DFT results

According to PBEsol, NiB4 in R-3m, No. 166 (+2% biaxial strain in the (0001) plane) (remark: without LO-TO splitting) has a top optical phonon of 945 cm-1.

At the PBE0+SOC level, stannite-type Cu2HgSiTe4 shows a calculated smallest direct gap of 1.268 eV.